Simulation summary

LDA run on C3Nb3Ti (space group R3m), N_i^×, 28-atom supercell finished: average DOS within approximately ±0.4 eV of the Fermi level = 0.354 states/eV per atom
PBEsol run on BaFO2 (space group R3m), V_F^×, 32-atom supercell finished: average DOS within approximately ±0.4 eV of the Fermi level = 0.740 states/eV per atom
r2SCAN+rVV10 run on GeMn2 (space group P63/mmc) finished: average DOS within approximately ±0.4 eV of the Fermi level = 0.527 states/eV per atom, spin polarization near EF = -15.28 %, max. atomic spin moment ms = 3.408 Bohr magnetons
PBEsol run on Ni7Sn (space group Fm-3m) finished: average DOS within approximately ±0.4 eV of the Fermi level = 1.349 states/eV per atom, spin polarization near EF = -37.97 %, max. atomic spin moment ms = 0.589 Bohr magnetons
HSE06+D3(BJ) run on NbS3SeSn (space group P3m1), N_S (site 6 of 6), 1/18 substitution finished: average DOS within approximately ±0.4 eV of the Fermi level = 0.267 states/eV per atom
PBEsol run on CoGeMnRh (space group F-43m), Ga_Co, doped with 25% gallium finished: average DOS within approximately ±0.4 eV of the Fermi level = 0.493 states/eV per atom, spin polarization near EF = -3.80 %, total magnetization of the cell = 19.33 Bohr magnetons, max. atomic spin moment ms = 3.391 Bohr magnetons
BEEF-vdW run on MgPd4Sn2Y (space group C2/m) finished: average DOS within approximately ±0.4 eV of the Fermi level = 0.438 states/eV per atom
HSE06 run on Nb2PtS4Se2 (space group C2/m), V_S^× (next to 3 Nb), 27-atom supercell finished: average DOS within approximately ±0.4 eV of the Fermi level = 0.195 states/eV per atom
r²SCAN run on Rh5Sn7 (space group I4mm), neutral Rh vacancy (10-fold site), 36-atom cell finished: average DOS within approximately ±0.4 eV of the Fermi level = 0.395 states/eV per atom
HSE06 run on NbNiTi (space group Ima2) finished: average DOS within approximately ±0.4 eV of the Fermi level = 0.806 states/eV per atom
r2SCAN+rVV10 run on MnPbSnZr6 (space group P-6) finished: average DOS within approximately ±0.4 eV of the Fermi level = 0.969 states/eV per atom
HISS run on AuBaGe (space group P63/mmc), Rb_Ba, doped with 25% rubidium finished: average DOS within approximately ±0.4 eV of the Fermi level = 0.612 states/eV per atom